Computed values

tantalum disulfide (TaS2), ultrathin sheet, parallel-stacked bilayer, S on top of S | PBE+D3(BJ) | work function 5.92 eV
C, sheet, two layers, parallel, C over a hollow | DFT-LDA (remark: doubtful) | work function 4.58 eV